First-principles data

RPBE//r2SCAN+rVV10 run on pristine Cu(111), reaction phenol → OPh* + H* (by O-H scission), surface cell area 0.88 nm² (remark: r2SCAN+rVV10 missed its lab check on barriers) finished: transition-state energy relative to the adsorbed state = 1.27 eV, ΔE_TS (vs. separated reactants) = 1.92 eV
HSE06-D3(BJ)//r2SCAN+rVV10 run on Si(100)-(2×1), with one H on each dimer atom, etch step Br2(g) → Br (on its neighbour Si) + Br (on the site's own Si), with the surface's Si-Si parted (the first reaction of Br2 near the Si-Si back bond of (*Si)2(*SiH)SiH), 1.18 nm² cell (remark: r2SCAN+rVV10 missed its lab check on barriers; another bond may react more easily) finished: intrinsic barrier from the adsorbed state = 0.55 eV, apparent activation barrier relative to the separated reactants = 0.12 eV, backward reaction barrier = 2.87 eV, effective activation energy E_a,eff (largest uphill climb from any state to a later one) = 0.55 eV
ωB97M-V//r2SCAN+rVV10 run on β-ZrF₄(100) slab, ligand transfer F* + Hacac → acac* + HF, which hands acac to a top Zr atom (originally bonded to 6 F), 1.54 nm² supercell (remark: r2SCAN+rVV10 missed its lab check on barriers) finished: intrinsic barrier from the adsorbed state = 0.70 eV, apparent activation barrier relative to the separated reactants = -1.29 eV, barrier for the reverse step, starting from the adsorbed products = 0.28 eV, largest cumulative energy rise from any state to a later one on the reaction and desorption pathway = 0.89 eV
rev-vdW-DF2//r2SCAN+rVV10 run on a-SiO₂ with 4.1 OH/nm², etch step (*O)2SiF2 + H2O(g) → (*O)SiF2(OH) + *OH (H2O breaking the Si-O back bond; once the site has reacted with 1 HF), Si site with initial d(Si–F) = 1.57, 1.57 Å and d(Si–O) = 1.61, 1.61 Å, 1.45 nm² supercell (remark: r2SCAN+rVV10 missed its lab check on barriers; a higher saddle may lie on the way; one patch of a glass that a learned potential made; one site of one small amorphous model; the surface is metastable, as it has a lower form) finished: intrinsic barrier from the adsorbed state = 1.55 eV, apparent activation barrier relative to the separated reactants = 0.80 eV, backward reaction barrier = 1.16 eV
ωB97M-V//r2SCAN+rVV10 run on beta-Si₃N₄ (0001) with 6.0 OH and 6.0 NH groups per nm², reaction O-H* + Ru(acac)2(CO)2 → O-Ru(acac)(CO)2* + Hacac (Ru(acac)2(CO)2 = bis(acetylacetonato)dicarbonylruthenium), surface cell area 1.50 nm² (remark: r2SCAN+rVV10 missed its lab check on barriers; the saddle may be that of another motion; the slab has a lower form) finished: transition-state energy relative to the adsorbed state = 1.13 eV, ΔE_TS (vs. separated reactants) = 0.16 eV
optB88-vdW//r2SCAN+rVV10 run on bare W(110), reaction C6H18NSi2* + H2O → SiMe3(NHSiMe3) + OH* at a full inhibitor layer of hexamethyldisilazane (bound by SiMe3(NHSiMe3) → Si2C6H18N* + ½ H2; 2.0 per nm²), 1.48 nm² cell (remark: r2SCAN+rVV10 missed its lab check on layers' densities and losses; a higher saddle may lie on the way; includes a rearrangement of the surface; some of the layer's molecules broke further as it was packed) finished: transition-state energy relative to the adsorbed state = 0.67 eV
ωB97M-V//r2SCAN+rVV10 run on a-Al₂O₃ (7.2 OH/nm²), reaction C2H5* + H2 → C2H6 + H* at a full inhibitor layer of iodoethane (bound by EtI + H* → C2H5* + HI; 4.5 per nm²), surface cell area 1.11 nm² (remark: r2SCAN+rVV10 missed its lab check on layers' densities and losses; one patch of a glass that a learned potential made; the slab has a lower form) finished: transition-state energy relative to the adsorbed state = 3.89 eV, ΔE_TS (vs. separated reactants) = 3.73 eV, reaction energy from the separated reactants to the separated products = -1.12 eV
r2SCAN+rVV10 run on otherwise hydrogen-covered 4H-SiC(000-1), reaction SiH2Cl2(g) → SiH2Cl* + Cl* (dissociative adsorption) at two neighbouring top atoms (bare C and bare C), 0.98 nm² supercell (remark: this method missed its lab check on barriers; a barrierless path may exist; a spin crossing wasn't calculated; its electronic state is in doubt) finished: forward reaction barrier from the adsorbed state = 0.42 eV, relative energy of the transition state (zero = separated reactants) = 0.05 eV, backward reaction barrier = 2.83 eV, maximum uphill energy along the reaction pathway, from any state to any later one = 0.42 eV